Calculated properties

| Crystal | System | Theory | Remark | Surface work function prior to functionalisation [eV] |
|---|---|---|---|---|
| pristine Al(111) | ordered monolayer of the alcohol C12H26O (R-OH → RO* + ½ H2, R = dodecyl), 4.84 molecules per nm², 1 per cell | r2SCAN+rVV10 on rev-vdW-DF2 geometries | not checked against measurements | 4.21 |
| pristine Ir(111) | ordered monolayer of the phosphonic acid C6H7O3P (R-PO(OH)2 → RPO3* + H2, R = phenyl), 3.93 molecules per nm², 2 per cell | r2SCAN+rVV10 on rev-vdW-DF2 geometries | not checked against measurements | 5.65 |